Crystal & Symmetry & Case & Theory & Remark & D(E) averaged from about 0.2 eV below to about 0.2 eV above E_F [states/eV per atom] \\
\hline
AuNiSeTe & R3m & at 12 GPa & r2SCAN & doubtful: the average over energy may be far from the value at the Fermi level itself, and can even change the other way & 0.485 \\